- the gas-phase reaction Si(CH3)3(OH) → Si(CH2)(CH3)2(OH) + H: ωB97M(2)//PBE0-D3(BJ) (remark: not checked against measurements) reaction enthalpy at 298 K 426.1 kJ/mol
- the gas-phase reaction Al(CH3)3 + Si(O)(OSiH3)3 → Al(CH2)(CH3)2 + Si(OH)(OSiH3)3, second reactant: a molecular model of a non-bridging oxygen, which is an Si-O radical; surface modeled: silica: ωB97M-V//ωB97X-D3(BJ) (remark: not checked against measurements; the pair has a much lower bound form, so the molecule may stay on the site instead) enthalpy of reaction at 298 K -97.0 kJ/mol, reaction Gibbs energy ΔrG at 100 °C and 1 bar -97.2 kJ/mol, reaction Gibbs energy ΔrG at 200 °C and 1 bar -98.3 kJ/mol, reaction Gibbs energy ΔrG at 300 °C and 1 bar -99.6 kJ/mol, reaction Gibbs energy ΔrG at 400 °C and 1 bar -101.2 kJ/mol
- gas-phase reaction CdMe2 + H2O → CdMe(OH) + CH4: PBE0-D3(BJ) (remark: not checked against measurements) reaction enthalpy at 298 K -39.7 kJ/mol, reaction entropy at a temperature of 298 K and a pressure of 1 bar 7 J/(mol K)
- the gas-phase ligand exchange Rh(C2H4)2(acac) + BH3 → RhH(C2H4)2 + BH2OC(CH3)(CHC(CH3)(O)), acac: acetylacetonate: ωB97M-V//ωB97X-D3(BJ) (remark: not checked against measurements) enthalpy of reaction at 298 K -42.8 kJ/mol, reaction Gibbs energy ΔrG at 100 °C and 1 bar -58.3 kJ/mol, reaction Gibbs energy ΔrG at 200 °C and 1 bar -62.8 kJ/mol, reaction Gibbs energy ΔrG at 300 °C and 1 bar -67.1 kJ/mol, reaction Gibbs energy ΔrG at 400 °C and 1 bar -71.5 kJ/mol
- gas-phase reaction Ru(Me-amd)2(CO)2 + H2 → RuH(Me-amd)(CO)2 + HMe-amd, Me-amd: N,N'-dimethylacetamidinato: ωB97M(2)//PBE0-D3(BJ) (remark: not checked against measurements) reaction enthalpy at 298 K 68.3 kJ/mol
- the gas-phase reaction cyclo[C(CHCH3)CHCHCHCH] → cyclo[C(CHCH2)CHCHCHCH] + H: ωB97M-V//PBE0-D3(BJ) reaction enthalpy at 298 K 330.6 kJ/mol
- the gas-phase oxidative addition Rh(Me-amd)(CO) + SiH4 → RhH(Me-amd)(SiH3)(CO), Me-amd: N,N'-dimethylacetamidinate: PBE0-D3(BJ)//ωB97X-D3(BJ) (remark: the same calculation in ωB97M-V missed its lab check on transition metals' reaction enthalpies; the bond is only partly broken in the product) enthalpy of reaction at 298 K -165.8 kJ/mol
- gas-phase reaction C2H4 → C2H2 + H2: rev-vdW-DF2//PBE0-D3(BJ) (remark: not checked against measurements) reaction enthalpy at 298 K 178.9 kJ/mol